Calculated properties

Formula; Case; Theory; Remark; Log10 of the net rate per site in s⁻¹, ignoring competing reactions (250 °C); Log10 of the net rate per site in s⁻¹, ignoring competing reactions (400 °C); Log10 of the net rate per site in s⁻¹, ignoring competing reactions (550 °C)
amorphous SiO2 surface with an OH density of 4.1 nm⁻²; "reaction [C4H9O3P]H* + MoO2Cl2 → [C4H9O3P]MoO2Cl* + HCl at a full inhibitor layer of butylphosphonic acid (bound by BuPO3H2 + OH* → PC4H10O3* + H2O; 3.4 per nm²), less one molecule per cell,, 1.45 nm² cell, gas at 10 Pa"; transition-state theory on rev-vdW-DF2//r2SCAN+rVV10; "not checked against measurements; a chelated product may be lower; one patch of a glass that a learned potential made; the slab has a lower form; with estimated vibrations"; 3.1; 2.7; 2.4